With r2SCAN on HSE06 geometries, we obtain for the Mg-H pair (Mg_C–Hᵢ) in cubic diamond (C) (charge 0, spin 1/2, about Cs symmetry, nucleus: C with 4 C at 1.46 to 1.56 Å, 1.46 Å from the atom with the most spin, mean of 2 alike) (remark: in a test radical the isotropic part was over 25% off the all-electron value) an isotropic HFCC for ¹³C of -10.6 MHz and a dipolar part of the ¹³C hyperfine interaction, (A∥ − A_iso)/2 of 1.48 MHz. Calculations on the band of the rock of CH3 bonded to Si (mixed with the antisymmetric Si-C stretch of CH3 bonded to Si; the lower in wavenumber of 2 such; 3 modes per cell) at the reacting site after the step SiMe3(NMe2) → SiMe3* + NMe2* on clean Rh(111) (1.0 nm² cell) with r2SCAN+rVV10 (remark: such values missed their lab check in r2SCAN+rVV10; the product may have lower forms) yield an intensity-weighted harmonic frequency ΣI_iω_i/ΣI_i of 694 cm^-1 and a vibrational wavenumber in the harmonic approximation with hydrogen exchanged for deuterium of 581 cm^-1. With r2SCAN ΔSCF on r2SCAN+rVV10 geometries, we obtain for a Cl atom (in Cl4W; bonded to W, and to 3 Ta of the surface; one of 4 alike) of the adsorbed product of the step WCl5 → WCl4* + Cl* on clean Ta(110) (coverage 0.81 per nm²) (remark: its lab check passed, but had no case like this; the product may have lower forms) a Cl 2p3/2 binding energy (referenced to the Fermi level, calibrated to one measured line) of 200.22 eV. Calculations on the (505̄1) TB in WC-type TaN with DFT-r2SCAN (remark: not checked against measurements; a lower structure may exist) yield a work of separation of 3.76 J/m². Calculations on the N-H pair (N_O–Hᵢ) in polar orthorhombic HfO₂ (Pca2₁, No. 29) (charge -1, spin 1/2, on the O site with 3 Hf at a mean 2.10 Å, about C1 symmetry, nucleus: O with 1 H at 2.00 Å and 4 Hf at 2.12 to 2.24 Å, 2.21 Å from the atom with the most spin) with PBEsol on HSE06 geometries (remark: this charge is never the stable one; the electron may be partly the host's own) yield an isotropic hyperfine parameter a for ¹⁷O of -7.54 MHz, an electron–nuclear dipolar coupling constant T for ¹⁷O (A∥ = A_iso + 2T) of -4.95 MHz and a net spin within the atom's Voronoi cell of 0.076 electrons. Calculations on an ordered monolayer of the amine C12H27N (R-NH2 → RNH2*, R = dodecyl) on clean Nb(110) (4.34 molecules per nm², 1 per cell) with r2SCAN+rVV10 on rev-vdW-DF2 geometries (remark: not checked against measurements) yield a monolayer formation energy per molecule from the uncoated substrate and the vapor (negative values favorable) of -1.90 eV and a work function of the bare surface of 4.67 eV. With r2SCAN-D4/SMD//B3LYP-D4, we obtain for the aqueous cleavage of the Si-H bond of SiH2(NH2)-H (a cluster model of hydrogen-rich nitride or polysilazane) by F⁻ (3 further explicit waters, etchant at 1 mol/L, associative path) (remark: this method missed its lab check) a relative Gibbs energy of intermediate 3 (adduct, 25 °C, separated reactants = 0) of 20.8 kJ mol⁻¹, a relative Gibbs energy of TS4 (Si-H bond breaking, 25 °C, separated reactants set to zero) of 51.9 kJ mol⁻¹, a Gibbs energy of I4 with respect to the separated reactants at 25 °C, broken-bond species with a new group on the centre of 21.0 kJ mol⁻¹, a free energy of TS5 (2 H transfers) relative to isolated reactants at 25 °C of 21.1 kJ mol⁻¹ and a G_rel of the product complex (25 °C, reference: infinitely separated reactants) of -66.6 kJ mol⁻¹. With DFT-r2SCAN, we obtain for an As substitutional on Si (As_Si) in NiSi (Pnma, No. 62) (MnP type structure, 96-site supercell) a max. elastic dipole eigenvalue P_max of 4.7 eV. Calculations on the N-N pair (N_O–N_O) in alpha-Al₂O₃ (R3̄c, No. 167) (charge +1, C1 symmetry) with HSE06 at r2SCAN's lattice yield a length of the defect's N-N bond of 1.419 angstrom. With harmonic transition-state theory on rev-vdW-DF2, we obtain for the reaction Ni(cyclo[CCHCHCHCH])(NO)* → Ni(NO)* + cyclo[CCHCHCHCH]* on Al-terminated Ni2Al3(10-11) (remark: this method missed its lab check on barriers; the surface itself rearranges; a lower path, on which other bonds change too, may exist; DFT didn't follow the whole path) a 200 °C forward rate constant, log10(k/s⁻¹) of -2.1, a 300 °C forward rate constant, log10(k/s⁻¹) of 0.6 and a 400 °C forward rate constant, log10(k/s⁻¹) of 2.5. Calculations on an M-phase (P21/c) Hf₀.₅Zr₀.₅O₂ (110) film with 8 layers of metal ions and vacuum on both sides (Hf and Zr in alternate planes, with 3 HCl taken up on each face per 38 Å² cell) with r2SCAN+rVV10 (remark: not checked against measurements) yield a surface energy γ (mean of both faces, relative to the crystal and free HCl at 0 K) of -0.2 J/m², an E_form from bulk monoclinic P21/c and free molecular HCl at 0 K of -70.6 meV per cation, an energy of the uncleaved crystal above the bulk monoclinic phase (space group P21/c) of 0.4 meV per cation and an integral adsorption energy per HCl, starting from the uncovered film (negative for exothermic uptake) of -1.623 eV. Calculations on Cr on Mg's site in MgO (Fm-3m) (net spin 2 μB at charge +2 and 3 μB at charge +1) with DD-r2SCAN (remark: such values missed their lab check) yield a reorganization energy in charge state +2, from the optimized geometry of charge state +1 of 1.27 eV, a Huang–Rhys factor for lattice relaxation after the charge-state change +1 → +2, evaluated in charge state +2 of 16, an effective vibrational energy ħΩ of the charge +2 state along the +2/+1 configuration coordinate of 75 meV, a reorganization energy in charge state +1, from the optimized geometry of charge state +2 of 1.33 eV, a Huang–Rhys factor for lattice relaxation after the charge-state change +2 → +1, evaluated in charge state +1 of 17 and an effective vibrational energy ħΩ of the charge +1 state along the +2/+1 configuration coordinate of 73 meV. With rev-vdW-DF2, we obtain for Rh(C₂H₄)₂* → Rh(C₂H₄)* + C₂H₄* on the Al/Rh-terminated RhAl(110) surface with 11.9 preadsorbed Al atoms/nm² (1.01 nm² cell) (remark: this method missed its lab check on clean surfaces' barriers; it binds differently on the clean surface) a ΔEa,app (covered − clean), with gas-phase reference states of -1.64 eV. Calculations on the reaction Hf(CH3)3* + F* + CH4(g) → Hf(CH3)4* + HF(g) at a top Hf atom (originally bonded to 6 F) on HfF₄(1̄11) surface (1.78 nm² cell) with ωB97M-V//r2SCAN+rVV10 (remark: not checked against measurements) yield a ΔE of ligand uptake of 3.14 eV. Calculations on the reaction Ga(CH3)2* + H* → GaCH3* + CH4(g) (elimination from an adsorbed fragment; the group's CH3 leaves with the other site's H) at two bonded surface atoms (Ge-Ga(CH3)2 and Ge-H) on otherwise saturated H/Si(110) surface (1.25 nm² cell) with r2SCAN+rVV10 (remark: not checked against measurements) yield an activation energy of 1.79 eV and a transition-state energy relative to the adsorbed products of 1.20 eV. With r2SCAN+rVV10//rev-vdW-DF2, we obtain for the reaction 12 CoSi2(s) + Co(Me-amd)2(g) → Si3N4(s) + 13 CoSi(s) + 8 SiC(s) + 9 H2(g) (Me-amd: N,N'-dimethylacetamidinate) (remark: this method missed its lab check, putting depositions too far uphill) a thermodynamic driving force as ΔG of reaction at 200 °C, each gas at 1 bar of -16.06 eV, a thermodynamic driving force as ΔG of reaction at 300 °C, each gas at 1 bar of -16.70 eV and a thermodynamic driving force as ΔG of reaction at 400 °C, each gas at 1 bar of -17.34 eV. Calculations on diffusion of the pair of substitutional B and a vacancy on Si sites along the (211) twin boundary in C11b WSi2 with RPBE (remark: not checked against measurements) yield an activation energy for migration along [12̄0] of 1.66 eV, an activation energy for migration along [215̄] of 1.66 eV and a migration barrier along the easiest direction, referenced to bulk of 1.02 eV. Calculations on mode I cleavage on (111) in Pt₃Ti (Pm3̄m, No. 221) (L12 structure) with DFT-r2SCAN (remark: this method missed its lab check; leaves out plastic flow and lattice trapping) yield a Griffith K_Ic for the least tough crack-front direction of 1.13 MPa m^0.5 and a maximum Griffith mode-I fracture toughness over crack-front directions of 1.14 MPa m^0.5. With RPBE//r2SCAN+rVV10, we obtain for the removal of one surface atom as Si(g) on initially bare 4H-SiC(11-20), after adsorbing 3.7 O per nm² (1.07 nm² cell) (remark: not checked against measurements; a lower structure may exist; a rebuilt layer, which a real surface needn't reach; an upper bound) a lowest-energy removal cost among the sites examined, any ligands taken off the surface of 7.72 eV. Calculations on an O atom (bonded to 1 Ga and 2 Zn; 3.10 Å from the defect) at an O vacancy holding two H (charge 0; as two H on metals; the missing O was bonded to 1 Ga and 3 Zn; nearest metals Ga at 1.7 Å, Zn at 2.2 Å, Zn at 2.4 Å, Zn at 2.5 Å and Zn at 3.3 Å) in amorphous gallium zinc oxide with an atomic Ga:Zn ratio of 1:2 with DFT-r2SCAN (remark: such values missed their lab check; a learned potential made the glass; includes a lasting rearrangement of the glass) yield a ¹⁷O quadrupolar coupling constant C_Q of 4.45 MHz and an electric field gradient asymmetry parameter of 0.70. With rev-vdW-DF2, we obtain for the band of the rock of CH3 bonded to N (mixed with the antisymmetric N-C stretch of CH3 bonded to N; the 3rd highest in wavenumber of 3 such; one mode per cell) at the reacting site after the step SiMe3(NMe2) → SiMe3* + NMe2* on clean Ag(111) (1.2 nm² cell) (remark: such values missed their lab check in r2SCAN+rVV10; the product may have lower forms) a harmonic wavenumber of 1009 cm^-1. Calculations on a Be substitutional on In (Be_In) in cubic In₂O₃ (charge +1, spin 1, on the In site with 6 O at a mean 2.19 Å, about C1 symmetry, nucleus: In with 6 O at 2.14 to 2.32 Å, 2.14 Å from the atom with the most spin) with DD-PBE0 on HSE06 geometries (remark: a lower, rearranged state exists; the sign means little, as η is near 1) yield a ¹¹⁵In nuclear quadrupole coupling constant of 55.5 MHz. With optB88-vdW//rev-vdW-DF2, we obtain for the reaction CoI2* → CoI* + I* on Co/Si-terminated CoSi2(110) (remark: the same calculation in rev-vdW-DF2 missed its lab check; DFT didn't follow the whole path) a barrier height from the adsorbed reactant to the transition state of 0.13 eV. With LAK on r2SCAN geometries, we obtain for an In atom (bonded to 6 O; 2.57 Å from the defect) at interstitial H (charge +1; as a hydroxyl; nearest metals Zn at 2.3 Å, Zn at 2.3 Å, In at 2.5 Å, In at 2.6 Å and In at 2.7 Å) in amorphous indium zinc oxide with an atomic In:Zn ratio of 5:1 (remark: such values missed their lab check, which had only other elements; a learned potential made the glass) a QCC C_Q for In-115 of -235 MHz. Calculations on the reaction MoCp(CO)2(NO)* → Mo(cyclo[CCHCHCHCH])(CO)2(NO)* + H* on Mo(321) precovered with 10.8 NH per nm² (1.67 nm² cell) with harmonic transition-state theory on optB88-vdW//rev-vdW-DF2 (remark: the same calculation in rev-vdW-DF2 missed its lab check on clean surfaces' barriers; the surface itself rearranges; an adsorbed state may be short-lived; it may split as it lands; the barrier may be far too high, as the path may not begin at the reactant's lowest pose; may be too fast, as any rise to the separated fragments isn't counted) yield a 200 °C forward rate constant, log10(k/s⁻¹) of -1.1, a 300 °C forward rate constant, log10(k/s⁻¹) of 1.3 and a 400 °C forward rate constant, log10(k/s⁻¹) of 3.1. With PBEsol at r2SCAN's lattice, we obtain for Ga on Zn's site next to N on O's site in wurtzite ZnO (P63mc) (charge 0, Cs symmetry, local vibrational mode: the 2nd highest of 4) (remark: its lab check passed, but had no case like this; may lie within the host's longitudinal optical band) a harmonic wavenumber of 596 cm^-1. Calculations on a C atom (bonded to 1 O at 1.56 Å and 3 Si at 1.85 to 1.96 Å; 3.0 Å from the defect's centre; 0.7 Å into the 4H-SiC from the interface) at a C vacancy (charge +2; 2.2 Å into the 4H-SiC from the interface) in a stack of SiO2 on 4H-SiC(11-20) with HSE06 ΔSCF (remark: atoms' shifts narrowly missed their lab check; one small model of the interface; atoms move off their sites) yield a C 1s core-level shift relative to the mean binding energy inside defect-free 4H-SiC of 3.33 eV. Calculations on a Si atom (in Cl2Si; bonded to 2 Cl, and to 2 Pt of the surface) of reacted SiH2Cl2 (split into Cl2Si (on Pt) and 2 × H (on Pt)) on clean Pt(111) (coverage 0.94 per nm²) with PBEsol ΔSCF on r2SCAN+rVV10 geometries (remark: its lab check passed, but had no case like this; other products may be lower) yield a Si 2p3/2 binding energy (referenced to the Fermi level, calibrated to one measured line) of 100.80 eV. With HSE06 on r2SCAN geometries, we obtain for Li_i at the As core of the Lomer edge dislocation in AsGa (F4̄3m, No. 216) (Burgers vector 1/2⟨110⟩, line along ⟨110⟩, glide plane (001), core structure: 5/7 ring, one defect per 16.0 Å of line) (remark: the same calculation in r2SCAN missed its lab check in Si; may be much too strong, as the cell's other dislocations add to the shear; includes the potential of a charged line, which depends on the cell; the crystal between the cell's cores is strongly sheared) an Eb to the dislocation (Eb > 0 attractive), EF − E_VBM = 0.28 eV of -0.02 eV and an Eb to the dislocation (Eb > 0 attractive), EF − E_VBM = 0.69 eV of -0.02 eV. Calculations on the reaction O-GeMe3* + O3 → O-GeMe2(OOOMe)* (oxidant's insertion; following O-H* + GeMe4 → O-GeMe3* + CH4; the grafted Ge is bonded to one O of the surface) on hydroxylated α-cristobalite SiO₂(101) with 4.9 single silanols per nm² (1.63 nm² cell) with transition-state theory on rev-vdW-DF2//r2SCAN+rVV10 (remark: not checked against measurements; one determinant describes ozone poorly) yield a log10 of the reaction rate per free site in s⁻¹ from the gas at 1 Torr and 100 °C of -8.7, a log10 of the reaction rate per free site in s⁻¹ from the gas at 1 Torr and 200 °C of -6.5, a log10 of the reaction rate per free site in s⁻¹ from the gas at 1 Torr and 300 °C of -5.1, a log10 of the reaction rate per free site in s⁻¹ from the gas at 1 Torr and 400 °C of -4.0, a log k (base 10, s⁻¹) referenced to the adsorbed state, T = 100 °C of -1.5 and a log k (base 10, s⁻¹) referenced to the adsorbed state, T = 200 °C of 1.2. Calculations on an O atom (bonded to 2 In, 1 Ga and 1 Zn; 2.89 Å from the defect) at an O vacancy with one H 3.6 Å away (charge -1; as H on metal; the missing O was bonded to 2 In and 2 Zn; the metals nearest to the vacant site are In at 1.8 Å, In at 2.1 Å, Zn at 2.3 Å, Zn at 2.4 Å and In at 3.5 Å) in amorphous 1:1:4 indium-gallium-zinc oxide with DFT-r2SCAN (remark: not checked against measurements; a learned potential made the glass; it may ionize in a larger cell; metals trap two of the electrons, and in HSE06 such forms are almost never as stable as charge +1; without the cell's charged background, about 0.2 eV higher per unit of positive charge; with the core hole its sign may differ) yield an O 1s XPS binding energy shift (initial-state approximation) referenced to the mean of all O sites in the defect-free film of -0.06 eV and an initial-state O 1s core-level binding energy shift relative to the same atom in the defect-free structure of -0.07 eV. Calculations on gaseous WCl5(NMe3) (name: pentachloro(trimethylamine)tungsten) with G0W0@ωB97X-D3(BJ)//ωB97X-D3(BJ) (remark: not checked against measurements) yield a binding energy of the occupied level numbered 25 from the HOMO, degenerate sets counted once of 24.6 eV, a binding energy of the occupied level numbered 26 from the HOMO, degenerate sets counted once of 25.3 eV and a binding energy of the occupied level numbered 27 from the HOMO, degenerate sets counted once of 29.9 eV.